First-principles data

diamond cubic Si, point defect C_{i}, charge +1, spin 1/2, about C2v symmetry, nucleus: Si with 4 Si at 2.29 to 2.36 Å, 3.39 Å from the atom with the most spin, mean of 2 alike
functional: PBEsol on HSE06 geometries
remark: another electronic state than HSE06's; the isotropic part lacks core polarization
isotropic ²⁹Si hyperfine coupling a: -22.6 MHz
axial ²⁹Si hyperfine coupling b (A∥ = a + 2b): -1.75 MHz